Computed values

Formula & Space group & Case & Functional & Remark & Calculated smallest valence-to-conduction band gap at the same k-point [eV] \\
\hline
Lu$_2$ZrO$_5$ & Cmcm & - & HSE & - & 5.939 \\
Pb$_5$Se$_2$Te$_3$ & Immm & (100) surface, slab thickness = 8.9 Å & HSE & doubtful: the cells may differ in a second way, such as a distortion that only some of them made, so their differences needn't come from the stated change & 1.367 \\
SrOs$_2$O$_6$ & P$\bar{3}$1m & (11$\bar{2}$0) surface, slab thickness = 10.6 Å & GGA-PBEsol & doubtful: the gap is so narrow that the bands may be crossed or inverted & 0.136 \\
InAl$_2$P$_2$Sb & P3m1 & - & HSE & doubtful & 0.333 \\
K2NiF6 & Fm-3m & (111) surface, 14.0 Å film & r²SCAN & - & 2.544 \\
RbCuCl3 & I4/mmm & (100) surface, 6.8 Å film & HISS & - & 1.071 \\
YHBrI & P6$_3$mc & two-dimensional (2D) nanosheet, 1L & HSE06+D3 & - & 4.469 \\
ScTeI & P3m1 & - & HSE06+D3(BJ) & - & 2.691 \\
Fr4HfTe4 & I-42m & (110) surface, 16.4 Å film & r²SCAN & - & 2.510 \\
Cd$_3$ZnS$_2$Te$_2$ & P3m1 & (11$\bar{2}$0) surface, slab thickness = 4.3 Å & HSE & - & 3.272 \\
In$_2$W$_3$O$_{12}$ & Pbcn & (100) surface, slab thickness = 13.5 Å & r²SCAN+D3(BJ) & - & 4.542 \\
Ca$_4$PbTe$_5$ & I4/mmm & (100) surface, slab thickness = 4.5 Å & HSE & - & 2.527 \\